When an In atom (bonded to 6 O; to 5 O without the defect; 3.78 Å from the defect) at interstitial H (charge -1; as a hydroxyl; nearest metals In at 2.6 Å, Zn at 2.6 Å, Ga at 2.7 Å, Ga at 2.8 Å and In at 3.0 Å) in amorphous-phase InGaZnO4 is calculated with r2SCAN meta-GGA (remark: such values missed their lab check, which had only other elements; a learned potential made the glass; metals trap two of the electrons, and in HSE06 such forms are almost never as stable as charge +1; includes a lasting rearrangement of the glass), the QCC C_Q for In-115 is 288 MHz and the asymmetry parameter η of the electric field gradient tensor is 0.26.